Computed values

1. gaseous SiF3I, name: trifluoroiodosilane: binary-encounter-Bethe (BEB) theory on Hartree-Fock orbitals with an ωB97M-V threshold (remark: not checked against measurements) ⟨σ_ion v⟩ for Maxwellian electrons at kT_e = 2 eV 2.2e-16 m³/s, ⟨σ_ion v⟩ for Maxwellian electrons at kT_e = 3 eV 1.8e-15 m³/s, ⟨σ_ion v⟩ for Maxwellian electrons at kT_e = 5 eV 1.2e-14 m³/s, ⟨σ_ion v⟩ for Maxwellian electrons at kT_e = 10 eV 6e-14 m³/s
2. gaseous GaH2(NHMe), name: dihydrido(methylamido)gallium: binary-encounter-Bethe (BEB) theory on Hartree-Fock orbitals with an ωB97M-V threshold (remark: not checked against measurements) ⟨σ_ion v⟩ for Maxwellian electrons at kT_e = 2 eV 2.9e-16 m³/s, ⟨σ_ion v⟩ for Maxwellian electrons at kT_e = 3 eV 2.1e-15 m³/s, ⟨σ_ion v⟩ for Maxwellian electrons at kT_e = 5 eV 1.3e-14 m³/s, ⟨σ_ion v⟩ for Maxwellian electrons at kT_e = 10 eV 6.4e-14 m³/s
3. gaseous NiCl2, name: nickel dichloride: binary-encounter-Bethe (BEB) theory on Hartree-Fock orbitals with an ωB97M-V threshold (remark: not checked against measurements; Hartree-Fock's electronic state may differ from DFT's) ⟨σ_ion v⟩ for Maxwellian electrons at kT_e = 2 eV 1.3e-16 m³/s, ⟨σ_ion v⟩ for Maxwellian electrons at kT_e = 3 eV 1.4e-15 m³/s, ⟨σ_ion v⟩ for Maxwellian electrons at kT_e = 5 eV 1.1e-14 m³/s, ⟨σ_ion v⟩ for Maxwellian electrons at kT_e = 10 eV 5.9e-14 m³/s
4. gaseous As(NMe2)3, name: tris(dimethylamino)arsine: binary-encounter-Bethe (BEB) theory on Hartree-Fock orbitals with an ωB97M-V threshold (remark: not checked against measurements) ⟨σ_ion v⟩ for Maxwellian electrons at kT_e = 2 eV 9.7e-16 m³/s, ⟨σ_ion v⟩ for Maxwellian electrons at kT_e = 3 eV 6.2e-15 m³/s, ⟨σ_ion v⟩ for Maxwellian electrons at kT_e = 5 eV 3.6e-14 m³/s, ⟨σ_ion v⟩ for Maxwellian electrons at kT_e = 10 eV 1.8e-13 m³/s
5. gaseous Ta(NH2)5, name: pentaamidotantalum: binary-encounter-Bethe (BEB) theory on Hartree-Fock orbitals with an ωB97M-V threshold (remark: not checked against measurements; Hartree-Fock's electronic state may differ from DFT's) ⟨σ_ion v⟩ for Maxwellian electrons at kT_e = 2 eV 5.7e-16 m³/s, ⟨σ_ion v⟩ for Maxwellian electrons at kT_e = 3 eV 4.1e-15 m³/s, ⟨σ_ion v⟩ for Maxwellian electrons at kT_e = 5 eV 2.5e-14 m³/s, ⟨σ_ion v⟩ for Maxwellian electrons at kT_e = 10 eV 1.2e-13 m³/s
6. gaseous RuCl(CO)4, name: tetracarbonylchlororuthenium: binary-encounter-Bethe (BEB) theory on Hartree-Fock orbitals with an ωB97M-V threshold (remark: not checked against measurements; Hartree-Fock's electronic state may differ from DFT's) ⟨σ_ion v⟩ for Maxwellian electrons at kT_e = 2 eV 4.1e-16 m³/s, ⟨σ_ion v⟩ for Maxwellian electrons at kT_e = 3 eV 3e-15 m³/s, ⟨σ_ion v⟩ for Maxwellian electrons at kT_e = 5 eV 1.9e-14 m³/s, ⟨σ_ion v⟩ for Maxwellian electrons at kT_e = 10 eV 1e-13 m³/s
7. gaseous InMe(NCO), name: (isocyanato)(methyl)indium: binary-encounter-Bethe (BEB) theory on Hartree-Fock orbitals with an ωB97M-V threshold (remark: not checked against measurements) ⟨σ_ion v⟩ for Maxwellian electrons at kT_e = 2 eV 3.8e-16 m³/s, ⟨σ_ion v⟩ for Maxwellian electrons at kT_e = 3 eV 2.5e-15 m³/s, ⟨σ_ion v⟩ for Maxwellian electrons at kT_e = 5 eV 1.4e-14 m³/s, ⟨σ_ion v⟩ for Maxwellian electrons at kT_e = 10 eV 7.2e-14 m³/s
8. gaseous Sb(OMe), name: methoxoantimony: binary-encounter-Bethe (BEB) theory on Hartree-Fock orbitals with an ωB97M-V threshold (remark: not checked against measurements) ⟨σ_ion v⟩ for Maxwellian electrons at kT_e = 2 eV 6.1e-16 m³/s, ⟨σ_ion v⟩ for Maxwellian electrons at kT_e = 3 eV 3.5e-15 m³/s, ⟨σ_ion v⟩ for Maxwellian electrons at kT_e = 5 eV 1.7e-14 m³/s, ⟨σ_ion v⟩ for Maxwellian electrons at kT_e = 10 eV 7.3e-14 m³/s